Y2NiGe3 (No. 191) / DFT-r2SCAN / shortest Ni–Ge bond length: 2.26 angstrom / shortest Y–Ge bond length: 3.08 angstrom
MnIn(BF4)F2 (No. 5) / r2SCAN+U / shortest B–F bond length: 1.40 angstrom / shortest Mn–F bond length: 1.95 angstrom / shortest In–F bond length: 2.27 angstrom
Li6Hf2O7 (No. 15) / DFT-r2SCAN / shortest Li–O bond length: 1.93 angstrom / shortest Hf–O bond length: 2.03 angstrom
AsTe (P-1) / r2SCAN+rVV10 / smallest arsenic–arsenic separation d_min: 2.48 angstrom / shortest As–Te bond length: 2.64 angstrom
Sr3Zn3Al8 (No. 71) / DFT-r2SCAN / shortest Zn–Al bond length: 2.60 angstrom / smallest aluminum–aluminum separation d_min: 2.72 angstrom / shortest Sr–Al bond length: 3.26 angstrom
Be2PtBr8 (No. 12) / r2SCAN+rVV10 / shortest Be–Br bond length: 2.09 angstrom / shortest Pt–Br bond length: 2.49 angstrom
SrIrCu3 (No. 63) / DFT-r2SCAN / smallest copper–copper separation d_min: 2.43 angstrom / smallest iridium–iridium separation d_min: 2.49 angstrom / shortest Sr–Cu bond length: 3.03 angstrom
La2YbRhO6 (No. 14) / DFT-r2SCAN / shortest Rh–O bond length: 2.06 angstrom / shortest Yb–O bond length: 2.19 angstrom / shortest La–O bond length: 2.40 angstrom
C14H12N4 (No. 2) / r2SCAN+rVV10 / shortest H–N bond length: 1.02 angstrom / shortest C–H bond length: 1.08 angstrom / shortest C–N bond length: 1.16 angstrom / smallest carbon–carbon separation d_min: 1.38 angstrom
Y10Ge3Si3 (No. 189) / DFT-r2SCAN / shortest Y–Si bond length: 2.91 angstrom / shortest Y–Ge bond length: 2.92 angstrom
YTaPd6 (No. 123) / DFT-r2SCAN / smallest palladium–palladium separation d_min: 2.75 angstrom / shortest Ta–Pd bond length: 2.75 angstrom / shortest Y–Pd bond length: 2.83 angstrom
Nb3AuGa (No. 198) / DFT-r2SCAN / shortest Au–Ga bond length: 2.61 angstrom / shortest Nb–Ga bond length: 2.80 angstrom
ScPd9Cu2 (No. 123) / DFT-r2SCAN / shortest Pd–Cu bond length: 2.69 angstrom / smallest palladium–palladium separation d_min: 2.71 angstrom / shortest Sc–Pd bond length: 2.76 angstrom
SrBiAs (No. 63) / r2SCAN+rVV10 / smallest arsenic–arsenic separation d_min: 2.57 angstrom / smallest bismuth–bismuth separation d_min: 3.15 angstrom / shortest Sr–As bond length: 3.32 angstrom
C10H7ClN4O7 (No. 2) / r2SCAN+rVV10 / shortest H–O bond length: 1.01 angstrom / shortest H–N bond length: 1.04 angstrom / shortest C–H bond length: 1.08 angstrom / shortest O–N bond length: 1.22 angstrom / shortest C–O bond length: 1.23 angstrom / shortest C–N bond length: 1.30 angstrom
Na2InAsTe4 (No. 10) / r2SCAN+rVV10 / shortest As–Te bond length: 2.92 angstrom / shortest In–Te bond length: 2.97 angstrom / shortest Na–Te bond length: 3.18 angstrom